Simulation summary

## alpha-quartz silicon dioxide (P3221), B(i), charge -1, C1 symmetry, local vibrational mode: the 2nd highest of 2, an asymmetric Si-B-Si stretch, in a phonon gap
HSE06 at r2SCAN's lattice results
remark: its lab check passed, but had no case like this
wave number within the harmonic approximation: 938 cm^-1

## monoclinic HfO2 (P21/c), Al on Hf's site next to N on O's site, charge +3, at a 3-fold site of O, C1 symmetry, local vibrational mode: the highest of 2, mainly a stretch of O-N
HSE06 at r2SCAN's lattice results
remark: its lab check passed, but had no case like this
wave number within the harmonic approximation: 1330 cm^-1

## α-aluminium oxide, nearest-neighbor Hf(Al)–O(i) pair, charge +1, C1 symmetry, local vibrational mode: the highest of 2, mainly a stretch of O-O
RPBE at r2SCAN's lattice results
remark: its lab check passed, but had no case like this
wave number within the harmonic approximation: 1046 cm^-1

## c-silicon, nearest-neighbor As(Si)–O(i) pair, charge +1, Cs symmetry, local vibrational mode: the highest of 2, an asymmetric Si-O-Si stretch
r²SCAN results
wave number within the harmonic approximation: 1143 cm^-1
harmonic vibrational frequency (64-site supercell, single k-point): 1137 cm^-1
¹⁸O-labelled mode wavenumber in the harmonic approximation (label replacing the ¹⁶O of the defect): 1091 cm^-1